Simulation summary

| crystal | case | method | remark | quadrupole coupling constant C_Q of ¹¹⁵In [MHz] |
|---|---|---|---|---|
| amorphous InGaZnO4 (cooled at 270 K/ps) | In atom (bonded to 5 O at 2.10 to 2.30 Å), defect-free, quenched sample 5 | HSE06 on r2SCAN geometries | such values missed their lab check, which had only other elements; a learned potential made the glass | 212 |